First-principles data

Crystal	Symmetry	Functional	Magnetization [T]	Spin polarization at the Fermi level [%]
Rh4Ca8B	Fd-3m, No. 227	r²SCAN	0.011	-4